With a symmetry test for piezoelectricity, we obtain for cubic K1 O3 Te1 (space group Fm-3m) an absolute value of the piezoelectric charge constant d33 along the c axis of 0.0 pC/N, a largest squared coupling factor for thickness-extensional (TE) vibration of a plate of 0.0 %, a maximum d33 over all orientations of 0.0 pC/N, a largest e33 over all crystal orientations of 0.00 C m⁻², a peak longitudinal piezo voltage constant g of 0 mV m/N and a dh of 0.0 pC/N.